Co8 Nb2 Ta1 Ti1 (P3m1, no. 156) / MACE-MPA-0 (machine-learned potential) / G<sub>H</sub> 64.20 GPa / VRH-averaged elastic modulus E 174.1 GPa / C11 313.8 GPa / C12 164.1 GPa / C13 147.8 GPa / C33 277.3 GPa
C3 In2 Ta5 (R-3m, no. 166) / PET-OMAD-S (machine-learned potential) / G<sub>H</sub> 95.16 GPa / VRH-averaged elastic modulus E 243.6 GPa / C11 297.1 GPa / C12 96.49 GPa / C13 147.2 GPa / C33 291.6 GPa
Ag2 Ge1 Mg1 Te4 (Ama2, no. 40) / PET-OMAD-S (machine-learned potential) / G<sub>H</sub> 13.92 GPa / VRH-averaged elastic modulus E 37.65 GPa / max. Γ phonon freq. (computed cell) 256.8 cm-1 / energy relative to the I-42m ordering -1.527 meV per atom / Poisson's ratio (Voigt–Reuss–Hill average) 0.352 / aggregate compressional wave velocity V<sub>P</sub> 3.338 km s⁻¹
P2 Pd2 Y1 (P4/nmm, no. 129) / PET-OMat-S (machine-learned potential) / G<sub>H</sub> 26.03 GPa / VRH-averaged elastic modulus E 73.11 GPa / C11 158.9 GPa / C12 96.84 GPa / C13 119.9 GPa / C33 167.3 GPa
Ge7 Si2 Sn3 (Cm, no. 8) / PET-OMat-S (machine-learned potential) / G<sub>H</sub> 33.88 GPa / VRH-averaged elastic modulus E 83.49 GPa / Poisson's ratio (Voigt–Reuss–Hill average) 0.232 / empirically predicted hardness H<sub>V</sub> 5.116 GPa / aggregate compressional wave velocity V<sub>P</sub> 4.465 km s⁻¹ / transverse sound velocity v<sub>t</sub> of the polycrystalline aggregate 2.638 km s⁻¹
ordered Na<sub>0.75</sub>Li<sub>0.25</sub>GaC (P-6m2, no. 187) / PET-OMAD-S (machine-learned potential) / G<sub>H</sub> 29.25 GPa / VRH-averaged elastic modulus E 77.29 GPa / C11 242.5 GPa / C12 97.48 GPa / C13 4.50 GPa / C33 82.02 GPa
CrVO4-type gallium phosphate / r2SCAN / G<sub>H</sub> 83.70 GPa / VRH-averaged elastic modulus E 205.2 GPa / Poisson's ratio (Voigt–Reuss–Hill average) 0.226 / aggregate compressional wave velocity V<sub>P</sub> 7.309 km s⁻¹ / transverse sound velocity v<sub>t</sub> of the polycrystalline aggregate 4.349 km s⁻¹
C4 Ti2 W1 Zr1 (C2/m, no. 12) / SevenNet-l3i5 (machine-learned potential) / G<sub>H</sub> 154.1 GPa / VRH-averaged elastic modulus E 385.0 GPa / Poisson's ratio (Voigt–Reuss–Hill average) 0.249 / aggregate compressional wave velocity V<sub>P</sub> 7.647 km s⁻¹ / transverse sound velocity v<sub>t</sub> of the polycrystalline aggregate 4.421 km s⁻¹ / Debye temperature from elastic constants 656.5 K